amorphous oxide of Ga and Zn in the atomic ratio 2:1, Ga atom (neighbours O at 1.83, 1.85 and 1.86 Å; H at 1.59 Å; nearest metal Ga at 2.87 Å; 1.59 Å from the defect) at an O vacancy holding two H (charge +2; as one H on metal and a hydroxyl; the missing O was bonded to 2 Ga and 1 Zn; nearest metals Ga at 1.7 Å, Zn at 2.0 Å, Ga at 2.5 Å, Zn at 2.9 Å and Ga at 3.1 Å) by HSE06 on r2SCAN geometries (remark: such values missed their lab check; a learned potential made the glass; includes a lasting rearrangement of the glass; the sign means little, as η is near 1) -> ⁷¹Ga C_Q 10.1 MHz, quadrupolar asymmetry parameter η_Q 0.89
amorphous oxide of Ga and Zn in the atomic ratio 5:1, Ga atom (bonded to 4 O; 2.97 Å from the defect) at an O vacancy with one H 4.0 Å away (charge +1; as H on metal; the missing O was bonded to 3 Ga; the metals nearest to the vacant site are Ga at 1.7 Å, Ga at 2.1 Å, Ga at 2.4 Å, Ga at 3.0 Å and Ga at 3.4 Å) by LAK on r2SCAN geometries (remark: such values missed their lab check; a learned potential made the glass; includes a lasting rearrangement of the glass) -> ⁷¹Ga C_Q 40.8 MHz